Computed values

Compound, Symmetry, System, Theory, Remark, Result, measured
CaPb₄Te₅, I4/m, -, DFT-HSE06, -, onset of strong absorption (10 per μm) 1.940 eV; reflectance at 589 nm 52.28 %; refractive index at 589 nm 5.973; extinction coefficient at 589 nm 1.201; refractive index at 193 nm 1.056; extinction coefficient at 193 nm 1.899, -
RbKHgTe, F-43m, -, DFT (LDA), without LO-TO splitting, highest zone-center phonon frequency 110 cm⁻¹, -
Au₂CuIn₄, R-3m, -, WC, -, density of states within about 0.2 eV of the Fermi level 0.387 states/eV per atom, -
cubic aluminium arsenide, -, -3% biaxial strain in the (001) plane, HSE06@PBE, -, computed band gap 1.83 eV, "unstrained AlAs (zincblende, F-43m): band gap = 2.13 eV (300 K, indirect)"